Calculated properties

Q: What does GGA-PBEsol give for monolayer NbOBr2 in the NbOI2 structure (biaxial strain of +4%, optimized from a polar starting geometry) (remark: the same calculation in r2SCAN+rVV10 missed its lab check)?
A: The polar displacement of the metals along the metal-oxygen chain axis is 0.226 Å.